## PbZnSeTe (space group P3m1)
rVV10 results
formation energy: -0.30 eV per atom

## BaPdBiSb (space group P21/m), neutral Ba vacancy, 32-atom cell, from the pure elements
r2SCAN results
remark: doubtful: it includes the strain energy of another functional's geometry
formation energy: 3.54 eV

## VTlF2, slab model of the (11-20) surface, ~10 Å thick, indexed on the ordered crystal's axes, outermost Tl replaced by Al
HSE06 results
remark: doubtful
density of states within about 0.2 eV of the Fermi level: 0.119 states/eV per atom
spin polarisation near the Fermi level: -4.25 %

## Y6CoBr10 (space group P-1), (001) slab, 8.4 Å thin film
r2SCAN results
largest spin moment on one atom: 0.320 μB

## Sc2AuGa3 (space group P3m1)
r2SCAN results
volume: 18.3 Å³ per atom

## Hf5Fe4Cu (space group P4/mmm), (101) slab, 9.1 Å thin film
HSE06 results
calculated band gap: 0.00 eV

## HfSn4S3Se7 (space group P3m1), bismuth incorporated on the tin sublattice (site 3 of 4), 1 in every 12 substituted
r²SCAN+rVV10 results
lattice constant a: 3.774 Å
lattice constant c: 30.78 Å
mean distance from the doped site to its 6 nearest neighbours: 2.792 Å
change in volume per atom: 0.861 %

## LaY2ScP4 (space group P2/m), tin incorporated on the phosphorus sublattice (next to 1 La, 2 Sc and 3 Y), 1 in every 16 substituted
r2SCAN results
substitution energy: 2.87 eV

## Mo3B2 (space group P4/mbm), niobium incorporated on the molybdenum sublattice (12-fold site), 1 in every 18 substituted
r2SCAN results
lattice constant a: 6.025 Å
lattice constant c: 3.149 Å
mean distance from the doped site to its 12 nearest neighbours: 2.642 Å
change in volume per atom: 0.627 %

## MnP-type NiGe, (100) slab, 10.6 Å thin film
LDA results
remark: doubtful: it includes the strain energy of another functional's geometry
surface energy: 2.22 J/m²

## Ru2CoAg (space group P3m1)
PBEsol results
formation energy: 0.25 eV per atom

## La3Co2Sn7 (space group P2/m), nickel incorporated on the cobalt sublattice, 1 in every 4 substituted
PBEsol results
lattice constant a: 4.578 Å
lattice constant b: 4.564 Å
lattice constant c: 13.89 Å
mean distance from the doped site to its 5 nearest neighbours: 2.515 Å
change in volume per atom: 0.119 %

## KNaPdS2 (space group Cmc21), (010) slab, 5.5 Å thin film
HISS results
electron affinity: 1.24 eV

## USeO5 (space group P21/m), 2D slab, number of layers: 1
MACE-MPA-0+D3(BJ) (machine-learned potential) results
formation energy: -2.18 eV per atom

## Fr2AgInCl6 (space group Fm-3m), neutral In vacancy, 40-atom cell
HSE06 results
calculated widest gap near the Fermi level: 1.812 eV
largest spin moment on one atom: 0.406 μB

## BaAu2SnS4 (space group I222)
PBEsol results
remark: without LO-TO splitting
highest zone-center phonon: 333 cm⁻¹

## CaPt3B (space group P-31m), neutral calcium monovacancy (14-fold site), 30-atom host supercell, chemical potentials taken from the elemental phases
PBEsol results
formation energy: 1.48 eV

## CoNiCu2 (space group P3m1)
PBEsol+DMFT results
largest lasting moment of a d shell in the paramagnet: 0.949 μB
largest instantaneous moment of a d shell: 1.637 μB
mass enhancement of the quasiparticles: 2.318

## Fe5B2Si (space group I4/mcm), cadmium incorporated on the silicon sublattice, 1 in every 4 substituted
r2SCAN results
substitution energy: 3.40 eV

## Sr2Zn4GaSn3 (space group P-4m2), neutral Zn vacancy (site 3 of 3), 30-atom cell, from the pure elements
HSE06 results
remark: doubtful: it includes the strain energy of another functional's geometry
formation energy: 0.58 eV

## TiNb (space group P4/mmm), (110) slab, 12.1 Å thin film
r2SCAN results
surface energy: 2.13 J/m²

## Sr3GeO (space group Pnma)
PBEsol+D3 results
remark: doubtful: it includes the strain energy of another functional's geometry
formation energy: -1.68 eV per atom

## Nb3Ru (space group Fm-3m)
rev-vdW-DF2 results
remark: doubtful: the k-mesh, or the interpolation on it, may be too coarse
density of states within about 0.4 eV of the Fermi level: 0.619 states/eV per atom

## Zr3Au2In (space group P4/mmm), tungsten incorporated on the zirconium sublattice (next to 4 Au, 4 In and 4 Zr), 1 in every 12 substituted
MACE-MPA-0 (machine-learned potential) results
substitution energy: 2.29 eV